DFT results

Crystal & Space group & Case & Functional & Remark & Result \\
\hline
hP16-WB3 & P63/mmc & neutral V_{B}, calculated in a cell of 48 atoms & DFT (r2SCAN) & - & density of states N(E) averaged over approximately EF ± 0.4 eV 0.125 states/eV per atom \\
NiRhYB2C & I-4m2 & (100) surface plane, 7.2 Å thick film & TM & - & calculated energy gap 0.00 eV \\
Cu2Sb-type AlMnGe & - & Sb_{Al}, 1/8 substitution & rVV10 & doubtful: it includes the strain energy of another functional's geometry & energy of substitution 1.77 eV \\
TiZnF6 & P-31c & Al_{Ti}, 1/6 substitution & PBEsol+U & - & total magnetization of the cell 0.991 μ_B; largest atomic spin magnetic moment 0.092 μ_B \\